DFT results

LAK with a full core hole on r2SCAN geometries run on amorphous InGaZnO4 with a low mass density of 5.24 g cm⁻³, mean spectrum of 8 random O atoms, quenched structure 4, no defects, broadening of 1 eV, energy axis shifted so the ZnO peak matches experiment (remark: such values missed their lab check; a learned potential made the glass) finished: O K-edge XANES onset energy at σ = 0.25 Mb = 531.87 eV, O K-edge XAS centroid (528–548 eV) = 538.46 eV, photon energy hν of the single maximum in the O K-edge photoabsorption cross-section = 533.9 eV